LAK on r²SCAN geometries predicts that an O atom (neighbours Ga at 1.86 Å (which has 4 O), Zn at 2.04 Å (4 O), In at 2.21 Å (5 O), In at 2.61 Å (4 O); 4.44 Å from the defect) at an O vacancy holding one H (charge 0; as H on metal; the missing O was bonded to 1 In, 1 Ga and 1 Zn; nearest metals Ga at 1.8 Å, Zn at 1.9 Å, In at 2.7 Å, Zn at 3.0 Å and Zn at 3.3 Å) in non-crystalline In–Ga–Zn oxide with [In]:[Ga]:[Zn] = 2:1:2 (remark: a learned potential made the glass; it may ionize in a larger cell; this form is never the stable one in HSE06) has a spin-up minus spin-down s-electron count in the atomic PAW sphere of 0.012 electrons and a p-projected spin density integrated over the atomic PAW sphere of 0.041 electrons.
HSE06 on r²SCAN geometries predicts that an O atom (neighbours Ga at 1.87 Å (which has 4 O), Zn at 1.97 Å (4 O), In at 2.07 Å (4 O); 3.95 Å from the defect) at an O vacancy holding two H (charge +1; as H2; the missing O was bonded to 1 In, 1 Ga and 1 Zn; nearest metals In at 2.1 Å, Zn at 2.4 Å, Zn at 2.9 Å, Ga at 3.0 Å and Ga at 3.2 Å) in amorphous InGaZnO4 (cooled at 3 K/ps) (remark: a learned potential made the glass; it may ionize in a larger cell; this form is never the stable one in HSE06) has a spin-up minus spin-down s-electron count in the atomic PAW sphere of 0.007 electrons and a p-projected spin density integrated over the atomic PAW sphere of 0.059 electrons.
r²SCAN predicts that an O atom (neighbours Ga at 1.96 Å (which has 4 O), Ga at 2.00 Å (3 O), Ga at 2.11 Å (4 O), Ga at 2.14 Å (5 O); 3.16 Å from the defect) at an O vacancy holding one H (charge 0; as H on metal; the missing O was bonded to 2 Ga and 2 Zn; nearest metals Zn at 1.7 Å, Ga at 2.1 Å, Zn at 2.4 Å, Ga at 2.5 Å and Ga at 3.5 Å) in amorphous gallium zinc oxide with an atomic Ga:Zn ratio of 2:1 (remark: a learned potential made the glass; this form is never the stable one in HSE06) has a spin-up minus spin-down s-electron count in the atomic PAW sphere of 0.016 electrons and a p-projected spin density integrated over the atomic PAW sphere of 0.081 electrons.
HSE06 on r²SCAN geometries predicts that an In atom (neighbours O at 2.06, 2.10, 2.12, 2.21 and 2.27 Å; nearest metal Zn at 3.09 Å; 4.78 Å from the defect) at an O vacancy (charge +1; the missing O was bonded to 1 In and 3 Zn; nearest metals In at 1.9 Å, Zn at 2.2 Å, Zn at 2.5 Å, Zn at 2.5 Å and In at 3.3 Å) in amorphous indium zinc oxide with an atomic In:Zn ratio of 1:3 (remark: a learned potential made the glass; it may ionize in a larger cell; this form is never the stable one in HSE06) has a spin-up minus spin-down s-electron count in the atomic PAW sphere of 0.008 electrons, a p-projected spin density integrated over the atomic PAW sphere of 0.002 electrons and a nd↑ − nd↓ in the atom's PAW sphere of 0.000 electrons.
HSE06 on r²SCAN geometries predicts that a Zn atom (neighbours O at 1.87, 1.90, 2.11 and 2.37 Å; nearest metal In at 3.15 Å; 1.92 Å from the defect) at an O vacancy (charge +1; the missing O was bonded to 1 In and 3 Zn; nearest metals In at 1.8 Å, Zn at 1.9 Å, Zn at 2.2 Å, Zn at 2.6 Å and Zn at 3.3 Å) in amorphous In-Zn oxide (In:Zn = 1:1) (remark: a learned potential made the glass; it may ionize in a larger cell; this form is never the stable one in HSE06) has a spin-up minus spin-down s-electron count in the atomic PAW sphere of 0.004 electrons, a p-projected spin density integrated over the atomic PAW sphere of 0.011 electrons and a nd↑ − nd↓ in the atom's PAW sphere of 0.010 electrons.
LAK on r²SCAN geometries gives an H atom (neighbours Ga at 2.13 Å (which has 4 O), Ga at 2.17 Å (4 O); nearest O at 1.93 and 2.25 Å) with the most spin in its sphere at interstitial H (charge 0; as H on metal; nearest metals Ga at 2.1 Å, Ga at 2.2 Å, Ga at 2.9 Å, Ga at 2.9 Å and In at 3.1 Å) in amorphous indium gallium oxide with an atomic In:Ga ratio of 1:5 (remark: a learned potential made the glass; the structure isn't a minimum in HSE06; this form is never the stable one in HSE06) a spin-up minus spin-down s-electron count in the atomic PAW sphere of 0.290 electrons.
HSE06 on r²SCAN geometries predicts that a Ga atom (neighbours O at 1.82, 1.88 and 1.89 Å; nearest metal Zn at 3.16 Å; 1.81 Å from the defect) with the most spin in its sphere at an O vacancy (charge +1; the missing O was bonded to 2 Ga and 1 Zn; nearest metals Ga at 1.8 Å, Zn at 2.1 Å, Ga at 2.6 Å, Zn at 3.2 Å and Ga at 3.5 Å) in amorphous gallium zinc oxide with an atomic Ga:Zn ratio of 1:1 (remark: a learned potential made the glass; this form is never the stable one in HSE06) has a spin-up minus spin-down s-electron count in the atomic PAW sphere of 0.122 electrons, a p-projected spin density integrated over the atomic PAW sphere of 0.119 electrons and a nd↑ − nd↓ in the atom's PAW sphere of 0.008 electrons.
HSE06 on r²SCAN geometries predicts that an O atom (neighbours In at 2.13 Å (which has 6 O), In at 2.17 Å (5 O), In at 2.19 Å (5 O), In at 2.27 Å (6 O); 3.29 Å from the defect) at an O vacancy holding one H (charge 0; as H on metal; the missing O was bonded to 4 In; nearest metals In at 1.9 Å, In at 2.0 Å, In at 2.4 Å, In at 3.8 Å and In at 3.8 Å) in amorphous indium gallium oxide with an atomic In:Ga ratio of 3:1 (remark: a learned potential made the glass; it may ionize in a larger cell; this form is never the stable one in HSE06) has a spin-up minus spin-down s-electron count in the atomic PAW sphere of 0.006 electrons and a p-projected spin density integrated over the atomic PAW sphere of 0.036 electrons.
LAK on r²SCAN geometries gives an H atom (neighbours Ga at 1.67 Å (which has 3 O), In at 2.09 Å (4 O), In at 2.43 Å (5 O); nearest O at 2.52 and 2.60 Å) at an O vacancy holding one H (charge 0; as H on metal; the missing O was bonded to 3 In and 1 Ga; nearest metals In at 2.0 Å, Ga at 2.1 Å, In at 2.2 Å, In at 2.3 Å and Zn at 3.2 Å) in amorphous In-Ga-Zn oxide (In:Ga:Zn = 3:1:2) (remark: a learned potential made the glass; it may ionize in a larger cell; this form is never the stable one in HSE06) a spin-up minus spin-down s-electron count in the atomic PAW sphere of 0.023 electrons.
LAK on r²SCAN geometries gives a Zn atom (neighbours O at 1.90, 1.93, 1.98 and 2.02 Å; nearest metal Zn at 2.73 Å; 4.25 Å from the defect) at an O vacancy (charge +1; the missing O was bonded to 1 Ga and 3 Zn; nearest metals Ga at 1.7 Å, Zn at 1.8 Å, Zn at 2.8 Å, Zn at 2.8 Å and Zn at 3.1 Å) in amorphous Ga-Zn oxide (Ga:Zn = 1:5) (remark: a learned potential made the glass; this form is never the stable one in HSE06) a spin-up minus spin-down s-electron count in the atomic PAW sphere of 0.004 electrons, a p-projected spin density integrated over the atomic PAW sphere of 0.004 electrons and a nd↑ − nd↓ in the atom's PAW sphere of 0.002 electrons.
r²SCAN gives an O atom (neighbours Ga at 1.84 Å (which has 4 O), Zn at 1.86 Å (3 O), Zn at 1.95 Å (4 O); 3.68 Å from the defect) at an O vacancy holding one H (charge 0; as H on metal; the missing O was bonded to 1 In, 1 Ga and 2 Zn; nearest metals Ga at 1.8 Å, Zn at 2.3 Å, In at 2.5 Å, Zn at 2.5 Å and Ga at 3.4 Å) in non-crystalline In–Ga–Zn oxide with [In]:[Ga]:[Zn] = 1:1:2 (remark: a learned potential made the glass; this form is never the stable one in HSE06) a spin-up minus spin-down s-electron count in the atomic PAW sphere of 0.005 electrons and a p-projected spin density integrated over the atomic PAW sphere of 0.073 electrons.
HSE06 on r²SCAN geometries gives an In atom (neighbours O at 2.09, 2.10, 2.12, 2.16 and 2.24 Å; nearest metal In at 3.06 Å; 2.15 Å from the defect) at an O vacancy (charge +1; the missing O was bonded to 3 In and 1 Zn; nearest metals In at 1.8 Å, In at 2.2 Å, Zn at 2.2 Å, In at 2.8 Å and In at 3.6 Å) in amorphous indium zinc oxide with an atomic In:Zn ratio of 2:1 (remark: a learned potential made the glass; it may ionize in a larger cell; this form is never the stable one in HSE06) a spin-up minus spin-down s-electron count in the atomic PAW sphere of 0.014 electrons, a p-projected spin density integrated over the atomic PAW sphere of 0.015 electrons and a nd↑ − nd↓ in the atom's PAW sphere of 0.008 electrons.
r²SCAN predicts that a Zn atom (neighbours O at 1.90, 1.92 and 1.96 Å; H at 1.89 Å; nearest metal Ga at 2.95 Å; 1.89 Å from the defect) at an O vacancy holding one H (charge 0; as H on metal; the missing O was bonded to 2 In, 1 Ga and 1 Zn; nearest metals In at 1.9 Å, Zn at 2.0 Å, Ga at 2.6 Å, In at 2.6 Å and Zn at 3.0 Å) in non-crystalline In–Ga–Zn oxide with [In]:[Ga]:[Zn] = 1:3:6 (remark: a learned potential made the glass; this form is never the stable one in HSE06) has a spin-up minus spin-down s-electron count in the atomic PAW sphere of 0.002 electrons, a p-projected spin density integrated over the atomic PAW sphere of 0.003 electrons and a nd↑ − nd↓ in the atom's PAW sphere of 0.003 electrons.
HSE06 on r²SCAN geometries predicts that a Ga atom (neighbours O at 1.80, 1.90 and 1.98 Å; nearest metal In at 2.99 Å; 1.69 Å from the defect) with the most spin in its sphere at an O vacancy holding one H (charge 0; as H on metal; the missing O was bonded to 3 In and 1 Zn; nearest metals Ga at 1.7 Å, In at 1.8 Å, In at 2.3 Å, Zn at 2.9 Å and In at 3.6 Å) in amorphous In-Ga-Zn oxide (In:Ga:Zn = 2:1:1) (remark: a learned potential made the glass; this form is never the stable one in HSE06) has a spin-up minus spin-down s-electron count in the atomic PAW sphere of 0.124 electrons, a p-projected spin density integrated over the atomic PAW sphere of 0.107 electrons and a nd↑ − nd↓ in the atom's PAW sphere of 0.005 electrons.
r²SCAN predicts that an O atom (neighbours Ga at 1.84 Å (which has 4 O), In at 2.12 Å (5 O), In at 2.30 Å (5 O); 2.86 Å from the defect) at an O vacancy (charge +1; the missing O was bonded to 2 In, 1 Ga and 1 Zn; nearest metals In at 1.7 Å, Ga at 1.8 Å, Zn at 2.6 Å, In at 2.6 Å and Ga at 3.7 Å) in non-crystalline In–Ga–Zn oxide with [In]:[Ga]:[Zn] = 1:3:2 (remark: a learned potential made the glass; this form is never the stable one in HSE06) has a spin-up minus spin-down s-electron count in the atomic PAW sphere of 0.004 electrons and a p-projected spin density integrated over the atomic PAW sphere of 0.056 electrons.
LAK on r²SCAN geometries gives an O atom (neighbours Zn at 1.92 Å (which has 4 O), Zn at 1.96 Å (5 O), Zn at 1.97 Å (4 O), Ga at 2.21 Å (4 O); 2.95 Å from the defect) at an O vacancy (charge +1; the missing O was bonded to 1 Ga and 2 Zn; nearest metals Ga at 1.7 Å, Zn at 1.9 Å, Zn at 2.3 Å, Ga at 3.0 Å and Ga at 3.5 Å) in amorphous gallium zinc oxide with an atomic Ga:Zn ratio of 1:2 (remark: a learned potential made the glass; this form is never the stable one in HSE06) a spin-up minus spin-down s-electron count in the atomic PAW sphere of 0.006 electrons and a p-projected spin density integrated over the atomic PAW sphere of 0.058 electrons.
LAK on r²SCAN geometries gives an O atom (neighbours Ga at 1.83 Å (which has 3 O), In at 2.14 Å (5 O), In at 2.21 Å (6 O); 2.89 Å from the defect) at an O vacancy (charge +1; the missing O was bonded to 3 Ga; nearest metals Ga at 1.9 Å, Ga at 2.1 Å, Ga at 2.3 Å, Ga at 3.3 Å and In at 3.4 Å) in amorphous In-Ga oxide (In:Ga = 1:1) (remark: a learned potential made the glass; the structure isn't a minimum in HSE06; it may ionize in a larger cell; this form is never the stable one in HSE06) a spin-up minus spin-down s-electron count in the atomic PAW sphere of 0.005 electrons and a p-projected spin density integrated over the atomic PAW sphere of 0.043 electrons.
LAK on r²SCAN geometries predicts that an H atom (neighbours Ga at 1.61 Å (which has 3 O), In at 2.08 Å (5 O); nearest O at 2.65 and 2.67 Å) at an O vacancy holding one H (charge 0; as H on metal; the missing O was bonded to 2 In, 1 Ga and 1 Zn; nearest metals In at 1.9 Å, In at 2.0 Å, In at 2.6 Å, In at 2.8 Å and Ga at 3.4 Å) in amorphous In-Ga-Zn oxide (In:Ga:Zn = 2:3:1) (remark: a learned potential made the glass; this form is never the stable one in HSE06) has a spin-up minus spin-down s-electron count in the atomic PAW sphere of 0.002 electrons.
r²SCAN predicts that an O atom (neighbours Ga at 1.87 Å (which has 3 O), Zn at 1.91 Å (4 O), Zn at 1.98 Å (4 O), In at 2.44 Å (6 O); 3.86 Å from the defect) at an O vacancy (charge +1; the missing O was bonded to 1 In and 2 Ga; nearest metals In at 2.1 Å, Ga at 2.2 Å, Ga at 2.4 Å, Ga at 3.2 Å and In at 3.8 Å) in non-crystalline In–Ga–Zn oxide with [In]:[Ga]:[Zn] = 3:2:1 (remark: a learned potential made the glass; this form is never the stable one in HSE06) has a spin-up minus spin-down s-electron count in the atomic PAW sphere of 0.004 electrons and a p-projected spin density integrated over the atomic PAW sphere of 0.043 electrons.
HSE06 on r²SCAN geometries predicts that a Ga atom (neighbours O at 1.81, 1.86, 1.86 and 1.86 Å; nearest metal Ga at 2.78 Å; 4.67 Å from the defect) at an O vacancy (charge +1; the missing O was bonded to 3 Ga; nearest metals Ga at 1.7 Å, Ga at 2.5 Å, Ga at 2.6 Å, Ga at 3.6 Å and Ga at 3.6 Å) in am-Ga2O3 (remark: a learned potential made the glass; this form is never the stable one in HSE06) has a spin-up minus spin-down s-electron count in the atomic PAW sphere of 0.002 electrons, a p-projected spin density integrated over the atomic PAW sphere of 0.002 electrons and a nd↑ − nd↓ in the atom's PAW sphere of 0.001 electrons.
HSE06 on r²SCAN geometries gives an O atom (neighbours Ga at 1.95 Å (which has 3 O), Ga at 1.96 Å (4 O), In at 2.20 Å (5 O), Zn at 2.20 Å (5 O); 2.54 Å from the defect) at an O vacancy (charge +1; the missing O was bonded to 1 In, 2 Ga and 1 Zn; nearest metals Ga at 1.7 Å, Zn at 2.0 Å, Ga at 2.3 Å, In at 2.4 Å and Ga at 3.5 Å) in amorphous In-Ga-Zn oxide (In:Ga:Zn = 1:4:1) (remark: a learned potential made the glass; this form is never the stable one in HSE06) a spin-up minus spin-down s-electron count in the atomic PAW sphere of 0.006 electrons and a p-projected spin density integrated over the atomic PAW sphere of 0.056 electrons.
LAK on r²SCAN geometries gives an O atom (neighbours Zn at 1.91 Å (which has 4 O), Zn at 1.97 Å (4 O), In at 2.15 Å (5 O), In at 2.36 Å (6 O); 2.5 Å from the defect) at an O vacancy holding one H (charge 0; as H on metal; the missing O was bonded to 1 In, 1 Ga and 2 Zn; nearest metals In at 1.7 Å, In at 2.2 Å, In at 2.3 Å, Zn at 2.9 Å and Ga at 3.4 Å) in amorphous In-Ga-Zn oxide (In:Ga:Zn = 4:2:3) (remark: a learned potential made the glass; this form is never the stable one in HSE06) a spin-up minus spin-down s-electron count in the atomic PAW sphere of 0.003 electrons and a p-projected spin density integrated over the atomic PAW sphere of 0.042 electrons.
LAK on r²SCAN geometries gives an In atom (neighbours O at 2.05, 2.10, 2.15, 2.22 and 2.22 Å; nearest metal Ga at 3.15 Å; 4.66 Å from the defect) at an O vacancy (charge +1; the missing O was bonded to 4 In; nearest metals In at 2.1 Å, In at 2.2 Å, In at 2.5 Å, In at 2.6 Å and In at 3.6 Å) in amorphous In-Ga-Zn oxide (In:Ga:Zn = 3:1:1) (remark: a learned potential made the glass; the structure isn't a minimum in HSE06; this form is never the stable one in HSE06) a spin-up minus spin-down s-electron count in the atomic PAW sphere of 0.004 electrons, a p-projected spin density integrated over the atomic PAW sphere of 0.005 electrons and a nd↑ − nd↓ in the atom's PAW sphere of 0.001 electrons.
HSE06 on r²SCAN geometries gives an In atom (neighbours O at 2.06, 2.13, 2.18, 2.18 and 2.19 Å; nearest metal Zn at 2.94 Å; 4.95 Å from the defect) at an O vacancy (charge +1; the missing O was bonded to 1 In and 3 Zn; nearest metals Zn at 1.3 Å, Zn at 1.7 Å, Zn at 2.3 Å, In at 2.6 Å and Zn at 3.3 Å) in amorphous In-Zn oxide (In:Zn = 1:5) (remark: a learned potential made the glass; it may ionize in a larger cell; this form is never the stable one in HSE06) a spin-up minus spin-down s-electron count in the atomic PAW sphere of 0.003 electrons, a p-projected spin density integrated over the atomic PAW sphere of 0.002 electrons and a nd↑ − nd↓ in the atom's PAW sphere of 0.001 electrons.